Q: What does DFT-LDA give for Ca2ZnTe3 (P-3m1)?
A: The elastic constant C13 is 36.29 GPa, the elastic constant C33 is 86.67 GPa, the elastic constant C44 is 28.99 GPa, the Poisson's ratio (Hill average) is 0.299, the longitudinal speed of sound in a polycrystal is 3.998 km/s and the transverse speed of sound in a polycrystal is 2.139 km/s.

Q: What does HISS give for SrGeCl6 (Fm-3m)?
A: The volume is 34 Å³/atom.

Q: What does PET-MAD-S 1.6 (machine-learned potential) give for cubic Ba₃SrCl₈ (No. 221)?
A: The shear modulus (Hill average) is 13.09 GPa, the Young's modulus (Hill average) is 34.75 GPa, the highest zone-centre vibration of the computed cell is 198.3 cm⁻¹, the energy of mixing from SrCl2 and BaCl2 in the Fm-3m structure is 4.342 meV/atom, the Poisson's ratio (Hill average) is 0.327 and the longitudinal speed of sound in a polycrystal is 3.867 km/s.

Q: What does evGW0@r2SCAN give for BN (Fmm2) (+1.5% shear strain between [100] and [010])?
A: The calculated band gap is 5.3 eV.
Experimentally, unstrained BN (h-BN, P63/mmc) has a band gap of 6.1 eV.

Q: What does r²SCAN give for orthorhombic CdZn₂S₂Se (No. 21) (+0.5% (001) biaxial strain)?
A: The energy relative to the unstrained cell is 0.360 meV/atom and the mean in-plane stress, positive in tension is 0.567 GPa.

Task: estimate the MACE-MPA-0 (machine-learned potential) result for cubic K₂TaBiO₆ (No. 225).
Answer: lowest optical phonon at the zone centre (negative if imaginary) 88.92 cm⁻¹

Task: estimate the PBEsol+D3(BJ) result for trigonal Na₃H₂F (No. 164).
Answer: mean electronic relative permittivity 2.703, long-wavelength refractive index (mean over directions) 1.644 and birefringence (extraordinary less ordinary index) -0.055

Task: estimate the r²SCAN result for rhombohedral SrSnF₆ (No. 166) (remark: doubtful).
Answer: hole mass (harmonic mean over directions) 2.720 m_e

Task: estimate the HSE result for SrNbNO2 (I4cm) (+0.5% uniaxial strain along [110]).
Answer: lattice constant a 5.574 Å, lattice constant c 8.613 Å, density 5.622 g/cm³, mean distance to the nearest neighbour 2.039 Å, shortest distance from Nb to its first shell of neighbours 1.805 Å and longest distance from Nb to its first shell of neighbours 2.028 Å

Task: estimate the BLYP result for Na2In3Br4Cl (C2/m).
Answer: energy of formation -1.4 eV/atom

Q: What does HISS+SOC give for tetragonal Rh₂CuSn (No. 123)?
A: The calculated band gap is 0.0 eV.

Task: estimate the PET-OMAD-S (machine-learned potential) result for orthorhombic ScYN₂ (No. 47).
Answer: bulk modulus 180 GPa

Q: What does OFR2 give for monoclinic AgAl₂Se₃I (No. 8)?
A: The hole mass (harmonic mean over directions) is 1.024 m_e.

Q: What does rVV10 give for rhombohedral CaCsSCl (No. 160)?
A: The volume is 31 Å³/atom.

Task: estimate the SevenNet-0 (machine-learned potential) result for rhombohedral Th₂N₂ClF (No. 160).
Answer: volume 19 Å³/atom

Q: What does GLLB-SC give for tetragonal Sr₂Ca₂As₂S (No. 139)?
A: The hole mass (harmonic mean over directions) is 0.503 m_e.

Task: estimate the DD-PBE0 result for BaPtH4 (Immm).
Answer: calculated band gap 3.3 eV

Task: estimate the HSE result for enargite-type copper thiophosphate (+1.6% biaxial (001) strain at constant perpendicular cell length).
Answer: calculated smallest direct gap 2.267 eV

Q: What does HISS give for hexagonal Ta₂Nb₃VN₆ (No. 187)?
A: The density of states within about 0.4 eV of the Fermi level is 0.164 states/eV per atom.

Q: What does HSE give for rhombohedral In₄GaP₃As₂ (No. 160)?
A: The calculated smallest direct gap is 0.713 eV.

Q: What does GGA-PBEsol give for K5AuAs2 (R-3m) (remark: doubtful)?
A: The hole mass (harmonic mean over directions) is 2.258 m_e.

Q: What does GGA-PBEsol give for SrCd2Al3 (P6/mmm)?
A: The bulk modulus is 55 GPa.

Task: estimate the GGA-PBEsol result for rhombohedral LaCuSeTe (No. 166).
Answer: mean electron mass 0.29 m_e

Q: What does r²SCAN give for Mn2Fe2Ni (I4mm) (+1% uniaxial strain along [001], other dimensions held)?
A: The density of states within about 0.2 eV of the Fermi level is 0.570 states/eV per atom, the spin polarisation near the Fermi level is -47.99 %, the largest spin moment on one atom is 3.769 μB, the energy relative to the unstrained cell is 7.128 meV/atom and the uniaxial stress, positive in tension is -3.296 GPa.